We ran HSE06 on ThW2O8 [C2/c] and found that its calculated E_gap is 5.5 eV. We ran r2SCAN on TbMnSi [Pnma] (remark: 4f levels left out) and found that its calculated E_gap is 0.0 eV. When BaSi2O5 [C2/c] is calculated with r2SCAN, the calculated E_gap is 5.5 eV. We ran HSE06 on Sr6ScGa(BO3)6 [R-3] and found that its calculated E_gap is 6.7 eV. When SrP [P-62m] is calculated with HSE06, the calculated E_gap is 1.1 eV. When La5RuTe4 [I4/m] is calculated with HSE06, the calculated E_gap is 0.0 eV. We ran r2SCAN on Sr5Cr5O14 [R-3m] and found that its calculated E_gap is 0.0 eV. We ran HSE06 on Dion–Jacobson RbCa2Nb3O10 and found that its calculated E_gap is 3.1 eV. We ran GW (G0W0@r²SCAN) on As2Te2S [R-3m] (start: r²SCAN) and found that its calculated E_gap is 0.9 eV. When K2PdP2 [Cmcm] is calculated with r²SCAN+rVV10, the calculated E_gap is 1.1 eV. When Nb7Mo2 [Immm] is calculated with r2SCAN, the calculated E_gap is 0.0 eV. We ran r2SCAN on FeCo4Ni8 [C2/m] and found that its calculated E_gap is 0.0 eV. We ran HSE06 on wolframite-type MnMoO4 [P2/c] and found that its calculated E_gap is 2.3 eV. We ran HSE06 on Cu3PS4 [Pmn21] and found that its calculated E_gap is 2.3 eV. When RhNbO4 [C2/m] is calculated with HSE06, the calculated E_gap is 2.5 eV. We ran r2SCAN on triple perovskite LiBa3Os2O9 and found that its calculated E_gap is 0.0 eV.